DFT results

Within PET-OMAD-S (machine-learned potential), InAlAsSb in R3m, no. 160 (-1% uniaxial strain along [0001]) is found to have an E_strain of 0.742 meV/atom and a tension-positive uniaxial stress of -0.816 GPa.

Within PET-OMAD-S (machine-learned potential), Ruddlesden-Popper Sr2HfO4 in I4/mmm, no. 139 (-1% uniaxial strain along [100]) is found to have an E_strain of 1.244 meV/atom and a tension-positive uniaxial stress of -2.692 GPa.

Within BLYP, ReO3-type tungsten(VI) oxide (-1.5% biaxial strain in the (001) plane) is found to have an E_strain of 12.94 meV/atom and a mean biaxial stress (tension positive) of -9.978 GPa.

wurtzite gallium arsenide in P63mc, no. 186 (-2.4% biaxial strain in the (0001) plane) was studied in DFT-PBE, where its E_strain equals 13.53 meV/atom and its mean biaxial stress (tension positive) equals -3.982 GPa.

Within SCAN, YScInN3 in I4mm, no. 107 (-2% biaxial strain in the (100) plane) is found to have an E_strain of 15.11 meV/atom and a mean biaxial stress (tension positive) of -8.840 GPa.

corundum-type indium(III) oxide (+2% biaxial strain in the (0001) plane) was studied in PET-OMat-S+D3(BJ) (machine-learned potential), where its E_strain equals 9.291 meV/atom and its mean biaxial stress (tension positive) equals 5.614 GPa.

InB2N3 in Cmc21, no. 36 (-1.5% biaxial strain in the (100) plane) was studied in PET-OMAD-S (machine-learned potential), where its E_strain equals 8.485 meV/atom and its mean biaxial stress (tension positive) equals -11.18 GPa.

Within DFT-r2SCAN, Sc2InGaSe6 in R3, no. 146 (+1% biaxial strain in the (0001) plane) is found to have an E_strain of 1.736 meV/atom and a mean biaxial stress (tension positive) of 1.198 GPa.

Sn4S3Se5 in Cm, no. 8 (-1.5% biaxial strain in the (010) plane) was studied in rev-vdW-DF2, where its E_strain equals 2.763 meV/atom and its mean biaxial stress (tension positive) equals -1.153 GPa.

Within MACE-MPA-0 (machine-learned potential), Li4Mg in C2/m, no. 12 (+3% biaxial strain in the (001) plane) is found to have an E_strain of 5.163 meV/atom and a mean biaxial stress (tension positive) of 1.289 GPa.

A freestanding sheet of lead(II) oxide (+6% uniaxial strain in its plane, at right angles to a shortest lattice vector, other dimensions held) was studied in MACE-MPA-0 (machine-learned potential), where its E_strain equals 9.568 meV/atom and its uniaxial stress (tension positive) equals 1.130 N/m.

Ge5Si3 in Pmm2, no. 25 (+0.75% uniaxial strain along [100]) was studied in MACE-MPA-0 (machine-learned potential), where its E_strain equals 0.441 meV/atom and its tension-positive uniaxial stress equals 0.850 GPa.

Within DFT-PBE, BaSrTi2O6 in Amm2 (+1.5% uniaxial strain along [010]) is found to have an E_strain of 1.573 meV/atom and a tension-positive uniaxial stress of 2.654 GPa.

ZrTiSi4 in F222, no. 22 (+1.6% biaxial strain in the (010) plane, other dimensions held) was studied in PET-OMat-S (machine-learned potential), where its E_strain equals 8.675 meV/atom and its mean biaxial stress (tension positive) equals 5.350 GPa.

Within DFT-PBEsol, B3PAs2 in Imm2 (+0.8% biaxial strain in the (100) plane) is found to have an E_strain of 1.919 meV/atom and a mean biaxial stress (tension positive) of 3.008 GPa.

Pd3Sn in P-6m2 (+2.4% biaxial strain in the (0001) plane, other dimensions held) was studied in SevenNet-0 (machine-learned potential), where its E_strain equals 12.98 meV/atom and its mean biaxial stress (tension positive) equals 4.648 GPa.

antifluorite potassium selenide (+3% biaxial strain in the (001) plane) was studied in DFT (LDA), where its E_strain equals 7.095 meV/atom and its mean biaxial stress (tension positive) equals 1.069 GPa.

Ti2NbVN4 in Pmmm, no. 47 (-3% biaxial strain in the (001) plane) was studied in GFN1-xTB (tight binding), where its E_strain equals 22.15 meV/atom and its mean biaxial stress (tension positive) equals -13.85 GPa.

Within DFT-PBEsol, hafnium silicate in F-43m, no. 216 (-2.4% uniaxial strain along [111]) is found to have an E_strain of 3.361 meV/atom and a tension-positive uniaxial stress of -1.812 GPa.

TiCu in P-6m2 (-1.6% biaxial strain in the (0001) plane) was studied in DFT-PBEsol (remark: doubtful), where its E_strain equals 5.632 meV/atom.

hcp cobalt (+0.8% biaxial strain in the (0001) plane) was studied in MEAM (force field), where its E_strain equals 1.617 meV/atom and its mean biaxial stress (tension positive) equals 2.870 GPa.

CaCH2O3Cl in C2/m (-1% biaxial strain in the (001) plane) was studied in DFT-PBE, where its E_strain equals 1.177 meV/atom and its mean biaxial stress (tension positive) equals -1.277 GPa.

Bi5SbSe4Te5 in Cm (-1.2% biaxial strain in the (001) plane) was studied in GFN1-xTB (tight binding), where its E_strain equals 1.601 meV/atom and its mean biaxial stress (tension positive) equals -0.776 GPa.

Within MACE-MPA-0 (machine-learned potential), a freestanding sheet of BiSb3S6 (-0.8% biaxial strain in its plane) (remark: doubtful: it relaxed to a cell whose proportions differ from the given one's by over 8%) is found to have an E_strain of 0.393 meV/atom and an average in-plane stress (tensile positive) of -0.268 N/m.

Cd2ZnSeTe2 in Imm2 (+3% biaxial strain in the (100) plane, other dimensions held) was studied in DFT-PBE, where its E_strain equals 15.70 meV/atom and its mean biaxial stress (tension positive) equals 2.480 GPa.

Within DFT-PBEsol, Cd3HgSTe3 in Pm, no. 6 (+1% biaxial strain in the (100) plane) is found to have an E_strain of 1.313 meV/atom and a mean biaxial stress (tension positive) of 0.739 GPa.

titanium orthosilicate in Cmmm, no. 65 (-2.25% uniaxial strain along [100], other dimensions held) was studied in rigid-ion Morse (force field), where its E_strain equals 7.276 meV/atom and its tension-positive uniaxial stress equals -11.44 GPa.

Within RPBE, FeSi-type ruthenium monosilicide (-0.75% biaxial strain in the (110) plane) is found to have an E_strain of 1.903 meV/atom and a mean biaxial stress (tension positive) of -3.025 GPa.

La4O4SSe in P2/m, no. 10 (+1.2% biaxial strain in the (001) plane) was studied in SevenNet-0 (machine-learned potential), where its E_strain equals 2.590 meV/atom and its mean biaxial stress (tension positive) equals 1.663 GPa.

Within PET-MAD-S 1.6+D3(BJ) (machine-learned potential), Cs4Au6S5 in P31m, no. 157 (+1.5% biaxial strain in the (0001) plane) is found to have an E_strain of 0.872 meV/atom and a mean biaxial stress (tension positive) of 0.287 GPa.

Within DFT-PBE, TiMoN2O2 in C2/m, no. 12 (-0.5% biaxial strain in the (010) plane) is found to have an E_strain of 0.663 meV/atom and a mean biaxial stress (tension positive) of -1.704 GPa.

lead metagermanate in Pm-3m, no. 221 (-2% uniaxial strain along [001]) was studied in PBEsol+D3, where its E_strain equals 3.594 meV/atom and its tension-positive uniaxial stress equals -5.178 GPa.